Simulation summary

Task: estimate the PET-OMat-S (machine-learned potential) result for GaIn₄P₂Sb₃ [R3m, rhombohedral].
Answer: volume 31.1 Å³ per atom